* amorphous SiO2 with 4.1 OH/nm², reaction O-H* + Ru(acac)2(CO)2 → O-Ru(acac)(CO)2* + Hacac (Ru(acac)2(CO)2 = bis(acetylacetonato)dicarbonylruthenium) at a full inhibitor layer of (dimethylamino)trimethylsilane (bound by SiMe3(NMe2) + H* → SiC3H9* + C2H7N; 2.8 per nm²), at a gas pressure of 10 Pa, in a 1.45 nm² simulation cell: transition-state theory on ωB97M-V//r²SCAN+rVV10 (remark: not checked against measurements; from a constrained structure, not a true saddle; one patch of a glass that a learned potential made; the slab has a lower form; with estimated vibrations) log10 of the rate constant of the reaction from the adsorbed state in s⁻¹ (250 °C) -24.5
* a-Si3N4 with an areal density of 4.3 per nm² for NH2 and 4.3 per nm² for NH, reaction ethanedithiol → C2H5S2* + H* (by S-H scission, opening one of the surface's Si-N bonds; ethanedithiol = 1,2-ethanedithiol), at a gas pressure of 10 Pa, in a 1.16 nm² simulation cell: transition-state theory on HSE06-D3(BJ)//r²SCAN+rVV10 (remark: r2SCAN+rVV10 missed its lab check on sticking probabilities; a lower path may exist; its edge-sharing tetrahedra may be unusually reactive; one patch of a glass that a learned potential made; the slab has a lower form; with estimated vibrations) log10 of the rate constant of the reaction from the adsorbed state in s⁻¹ (250 °C) 5.3